First-principles data

| Formula | System | Method | Remark | Change in the electron barrier on polarization switching (pointing away from the electrode minus toward it) [eV] |
|---|---|---|---|---|
| short-circuited Mo(110)/Pca2_1-Hf0.5Zr0.5O2(001)/Mo(110) heterostructure | 8 cation planes thick, ordered alloy, bcc Mo strained to fit the film, abrupt single-domain model, polarization counted from cubic fluorite, with 1/2 O removed and 1/2 F added for each outermost cation at its top interface, at the bottom electrode | PBEsol with a finer k-mesh on r2SCAN+rVV10 geometries | the same calculation in r2SCAN+rVV10 missed its lab check; includes any change in the interface's bonding | 0.21 |
| a shorted capacitor of tetragonal (P4mm) PbTiO3 (001) between SrO-ended SrRuO3(001) electrodes | 17 cation planes thick, ending in TiO2, cubic perovskite SrRuO3 strained to fit the film, abrupt single-domain model, with Zr in place of all the outermost cations at its top interface, at the top electrode | TASK on r2SCAN+rVV10 geometries | the same calculation in r2SCAN+rVV10 missed its lab check; sensitive to spin; a band edge is near the Fermi level in r2SCAN+rVV10, so carriers may spill into the film; carriers spilled into the film in r2SCAN+rVV10, so barriers and fields reflect a pinned band edge, not the interface; includes any change in the interface's bonding | 0.80 |
| a shorted capacitor of tetragonal (P4mm) BaTiO3 (001) between Ir-ended IrAl(001) electrodes | 16 cation planes thick, ending in TiO2 below and BaO above, CsCl-type IrAl strained to fit the film, abrupt single-domain model, at the top electrode | TASK on r2SCAN+rVV10 geometries | the same calculation in r2SCAN+rVV10 missed its lab check; the electrode is strained by up to 6.2%; carriers spilled into the film in r2SCAN+rVV10, so barriers and fields reflect a pinned band edge, not the interface; includes any change in the interface's bonding | -1.06 |
| wurtzite Al0.67Sc0.33N(0001) capacitor with short-circuited Pt(111) electrodes | 8 cation planes thick, ordered alloy with zigzag chains of the rarer cation, fcc Pt strained to fit the film, single domain, with 1 N added for each outermost cation at its top interface, at the top electrode | TASK on r2SCAN+rVV10 geometries | the same calculation in r2SCAN+rVV10 missed its lab check; an interface reacted; includes any change in the interface's bonding | 0.58 |
| a shorted capacitor of polar (Pca21) ZrO2 (001) between Zr(0001) electrodes | 8 cation planes thick, hcp Zr strained to fit the film, abrupt single-domain model, polarization counted from cubic fluorite | RPBE on r2SCAN+rVV10 geometries | the same calculation in r2SCAN+rVV10 missed its lab check; the electrode is strained by up to 6.2%; an electrode reconstructed; includes any change in the interface's bonding | -0.19 |
| short-circuited Re(0001)/Pca2_1-ZrO2(001)/Re(0001) heterostructure | single-domain film of 8 cation planes, atomically sharp contacts to hcp rhenium strained to match it, polarization with respect to the cubic fluorite phase | PBEsol with a finer k-mesh on r2SCAN+rVV10 geometries | the same calculation in r2SCAN+rVV10 missed its lab check; the electrode is strained by up to 6.0%; includes any change in the interface's bonding | -0.52 |
| ferroelectric Pca2_1 Hf0.5Zr0.5O2(001) film sandwiched between Ti-terminated TiN(111) electrodes under short-circuit conditions | 8 cation planes thick, ordered alloy, at +2% biaxial strain, rock-salt TiN strained to fit the film, abrupt single-domain model, polarization counted from cubic fluorite | RPBE on r2SCAN+rVV10 geometries | the same calculation in r2SCAN+rVV10 missed its lab check; a band edge is near the Fermi level in r2SCAN+rVV10, so carriers may spill into the film; includes any change in the interface's bonding | 0.43 |
| a shorted capacitor of polar (Pca21) ZrO2 (001) between WSi2(110) electrodes | 8 cation planes thick, tetragonal WSi2 strained to fit the film, abrupt single-domain model, polarization counted from cubic fluorite | TASK on r2SCAN+rVV10 geometries | the same calculation in r2SCAN+rVV10 missed its lab check; the electrode is strained by up to 7.2%; includes any change in the interface's bonding | -0.80 |
| a shorted capacitor of tetragonal (P4mm) BaTiO3 (001) between SrO-ended SrRuO3(001) electrodes | 25 cation planes thick, ending in TiO2, cubic perovskite SrRuO3 strained to fit the film, abrupt single-domain model | TASK on r2SCAN+rVV10 geometries | the same calculation in r2SCAN+rVV10 missed its lab check; a band edge is near the Fermi level in r2SCAN+rVV10, so carriers may spill into the film; includes any change in the interface's bonding | 1.02 |
| WZ GaN(0001) between Mo-terminated MoN(0001) plates with no voltage across them | 8 cation planes thick, NiAs-type MoN strained to fit the film, single domain | RPBE on r2SCAN+rVV10 geometries | the same calculation in r2SCAN+rVV10 missed its lab check; an interface reacted; carriers spilled into the film in r2SCAN+rVV10, so barriers and fields reflect a pinned band edge, not the interface; includes any change in the interface's bonding | -0.55 |
| ferroelectric t-BaTiO3(001) (P4mm) between (001)-oriented iridium plates with no voltage across them | 16 cation planes thick, ending in TiO2 below and BaO above, fcc Ir strained to fit the film, abrupt single-domain model, at the top electrode | RPBE on r2SCAN+rVV10 geometries | the same calculation in r2SCAN+rVV10 missed its lab check; carriers spilled into the film in r2SCAN+rVV10, so barriers and fields reflect a pinned band edge, not the interface; includes any change in the interface's bonding | -0.90 |
| wurtzite-phase AlN(0001) capacitor with NiO2-terminated LaNiO3(001) top and bottom electrodes shorted together | 8 cation planes thick, cubic perovskite LaNiO3 strained to fit the film, single domain | LDA on r2SCAN+rVV10 geometries | the same calculation in r2SCAN+rVV10 missed its lab check; an electrode reconstructed; an interface reacted; sensitive to spin; includes any change in the interface's bonding | -0.16 |